Crystal & Space group & System & Method & Remark & Result \\
\hline
monoclinic BiSb$_3$S$_3$Te$_3$ & No. 6 & - & r2SCAN+D3(BJ) & doubtful: the gap is so narrow that the bands may be inverted & hole effective mass (harmonic mean over directions) 0.148 m₀ \\
monoclinic Hf$_5$C$_4$N & No. 12 & (100) slab, 14.1 Å film & PET-OMat-S (machine-learned potential) & - & γ$_{surf}$ 3.76 J m⁻² \\
KNaRu2O6 & C2/c & - & r2SCAN & not the ground state; without LO-TO splitting & ω$_{max}$(Γ) 901 cm-1 \\
tetragonal Mg$_4$Sc$_5$Ni & No. 123 & - & r2SCAN & - & net magnetization 0.00 Bohr magnetons per atom \\
Ti9In2Pd16 & C2/m & far pair & PBEsol & - & electronic density of states near the Fermi level (within about 0.4 eV) 0.524 states/eV per atom; defect–defect interaction energy (negative if attractive) 0.087 eV \\
AuGa & - & (10-10) film, about 10 Å thick, with Si for the outermost Ga & r2SCAN & - & vacuum work function 4.74 eV \\
A15 trichromium silicide & - & Nb$_\text{Si}$ defect, 1 in 8 & r2SCAN & - & electronic density of states near the Fermi level (within about 0.4 eV) 0.703 states/eV per atom \\
tetragonal Sr$_8$PtBi$_5$ & No. 82 & neutral V$_\text{Bi}$ defect (site 1 of 2), 28-atom cell & r2SCAN+SOC & - & electronic density of states near the Fermi level (within about 0.4 eV) 0.253 states/eV per atom \\
PdCuSn2 & P-3m1 & (11-20) surface, 4.1 Å film & HSE06 & doubtful & electronic density of states near the Fermi level (within about 0.2 eV) 0.355 states/eV per atom \\
cubic MnFeAl$_2$ & No. 225 & - & rev-vdW-DF2+SOC & - & electronic density of states near the Fermi level (within about 0.2 eV) 1.183 states/eV per atom; largest local spin magnetic moment μ$_{spin}$ 2.063 Bohr magnetons; magnitude of the largest atomic orbital magnetic moment 0.059 Bohr magnetons \\
monoclinic ScRhNiSi$_3$ & No. 12 & Ga$_\text{Si}$ defect (3-fold site), 1 in 24 & r2SCAN+rVV10 & - & substitutional energy 0.20 eV \\
rhombohedral Zr$_2$V$_3$Al & No. 166 & Mo$_\text{Zr}$ defect, 25% Mo & r2SCAN+SOC & - & electronic density of states near the Fermi level (within about 0.4 eV) 1.268 states/eV per atom \\
triclinic Ca$_3$Ti$_5$SbO$_{12}$ & No. 1 & far pair & r2SCAN+D3(BJ)-ATM & doubtful: it includes the strain energy of another functional's geometry & defect–defect interaction energy (negative if attractive) -0.744 eV \\
monoclinic LaNi$_4$Zn$_8$ & No. 12 & Mg$_\text{Zn}$ defect (10-fold site), 1 in 16 & r2SCAN+SOC & - & electronic density of states near the Fermi level (within about 0.4 eV) 0.540 states/eV per atom \\
hexagonal Ti$_3$Se$_4$ & No. 176 & N$_\text{Se}$ defect (6-fold site), 12.5% N & OFR2 & - & electronic density of states near the Fermi level (within about 0.4 eV) 0.649 states/eV per atom \\
Sc4Si3GeO14 & R-3m & - & OFR2 & - & photon energy at which the absorption coefficient reaches 10 μm⁻¹ 4.775 eV; optical reflectivity at a wavelength of 589 nm 13.70 %; refractive index at 589 nm 2.175; extinction coefficient κ (λ = 589 nm) 0.000; refractive index at 193 nm 2.459; extinction coefficient κ (λ = 193 nm) 1.023 \\
Zr3VTe8 & R-3m & Bi substituting for Te (next to 1 V and 2 Zr), 1 in 16 & rMS-RPBEl & doubtful: it includes the strain energy of another functional's geometry & substitutional energy 1.41 eV \\
monoclinic ordered Cs$_{0.5}$Rb$_{0.5}$Ag$_3$TeS & No. 8 & - & PBEsol & - & orientationally averaged electronic relative permittivity ε$_r$,∞ 5.446; n$_{avg}$ (long-wavelength limit, mean over directions) 2.334 \\
U4CoPt3Sn2 & Amm2 & - & SevenNet-0 (machine-learned potential) & doubtful: the cell and its end members may not have kept one structure & U$_2$Co$_2$Sn–U$_2$Pt$_2$Sn mixing energy (P4/mbm endmembers as reference) 9.131 meV/atom \\
monoclinic Tl$_2$HgSe$_2$ & No. 14 & neutral V$_\text{Se}$ defect, 30-atom cell & CAM-B3LYP & doubtful: the k-mesh, or the interpolation on it, may be too coarse & calculated widest band gap in the vicinity of the Fermi level 3.519 eV; calculated E$_{LUMO}$ − E$_{HOMO}$ 3.519 eV \\
Ag2SnSe3 & Imm2 & - & PET-OMat-S (machine-learned potential) & - & min. optical phonon freq. at Γ (imag. as negative) 28.51 cm-1 \\
monoclinic Ta$_3$RuSe$_8$ & No. 8 & Bi$_\text{Se}$ defect (site 3 of 4), 1 in 16 & LDA & doubtful: it includes the strain energy of another functional's geometry & substitutional energy 2.26 eV \\
hexagonal Pt$_2$AuCu & No. 194 & (11-20) slab, 5.5 Å film & PBEsol & - & electronic density of states near the Fermi level (within about 0.2 eV) 0.960 states/eV per atom \\
monoclinic tritin tetraoxide (Sn$_3$O$_4$) & No. 14 & - & rev-vdW-DF2 & - & ΔE$_f$ -1.61 eV/atom \\
tetragonal ScNi$_2$Cu$_4$ & No. 139 & (101) slab, 11.2 Å film & r2SCAN & - & vacuum work function 4.66 eV \\
LaRuGe & P4/nmm & (100) surface, 8.6 Å film & r2SCAN+SOC & - & vacuum work function 3.23 eV \\
VRh3 & Pm-3m & Sb substituting for V, 1 in 8 & HSE06 & - & substitutional energy 0.11 eV \\
Mg6NiO8 & Fm-3m & - & SCAN & - & cell volume per atom 9.5 Å³/atom \\
trigonal TaMo$_2$Se$_2$Te$_4$ & No. 156 & neutral Mo$_\text{Ta}$ defect, 36-atom cell, from the pure elements & rev-vdW-DF2 & - & formation enthalpy 0.54 eV \\
Ir7Cu & Fm-3m & neutral Cu vacancy, 32-atom cell, Ir-rich & PBEsol & - & formation enthalpy 1.99 eV \\
Cd6SSe5 & P31m & - & SevenNet-0 (machine-learned potential) & - & ΔE$_f$ -0.63 eV/atom \\
tetragonal Cu$_2$PdSiTe$_4$ & No. 121 & neutral V$_\text{Si}$ defect, 32-atom cell & r2SCAN & - & electronic density of states near the Fermi level (within about 0.4 eV) 0.609 states/eV per atom \\